At the r²SCAN+rVV10 level, (NH4)2C8O4F4 (C2/m) shows a mean Bader charge (C) of 0.76 e, a mean Bader charge (H) of 0.51 e, a mean Bader charge (O) of -1.27 e, a mean Bader charge (N) of -1.19 e and a mean Bader charge (F) of -0.67 e.
At the r²SCAN+rVV10 level, La8SiAs5 (I-4) shows a mean Bader charge (La) of 1.35 e, a mean Bader charge (Si) of -1.90 e and a mean Bader charge (As) of -1.78 e.
According to DFT (r2SCAN), La2ScAl (P21/m) has a mean Bader charge (La) of 0.57 e, a mean Bader charge (Sc) of 0.69 e and a mean Bader charge (Al) of -1.83 e.
According to DFT (r2SCAN), Mg2Pt3Zn (Cmmm) has a mean Bader charge (Mg) of 1.63 e, a mean Bader charge (Pt) of -1.29 e and a mean Bader charge (Zn) of 0.61 e.
According to DFT (r2SCAN), GdOsB2 (Pnma) has a mean Bader charge (Gd) of 1.53 e, a mean Bader charge (Os) of -0.49 e and a mean Bader charge (B) of -0.52 e.
At the r²SCAN+rVV10 level, C13H7Cl2F4Hg2NO2 (P21) shows a mean Bader charge (F) of -0.68 e.
According to DFT (r2SCAN), TiPd5Cu2 (I4/mmm) has a mean Bader charge (Ti) of 1.60 e, a mean Bader charge (Pd) of -0.40 e and a mean Bader charge (Cu) of 0.21 e.
According to r²SCAN+rVV10, Tl3IClF (P21/m) has a mean Bader charge (Tl) of 0.70 e, a mean Bader charge (I) of -0.59 e, a mean Bader charge (Cl) of -0.72 e and a mean Bader charge (F) of -0.80 e.